According to DFT-r2SCAN, a neutral As vacancy in SrPd2SiAs (space group I4mm) (25-atom cell) has a mean outward shift of the defect site's first shell of neighbours of 0.257 Å and a largest shift of a host atom of 0.288 Å.

At the DFT-HSE06 level, antimony at the selenium position in Y4SiAs2Se (space group #119) (substitution level 1/8) shows a density of states within about 0.4 eV of the Fermi level of 0.172 states/eV per atom.

At the DFT-PBEsol level, Nb4GeC2Sb (space group P-6m2) shows a bulk modulus of 195 GPa.

According to HSE03, carbon at the nitrogen position (site 3 of 5) in ordered Hf0.2Zr0.2Ti0.6N (space group #160) (with 5% carbon) has a density of states within about 0.4 eV of the Fermi level of 0.307 states/eV per atom.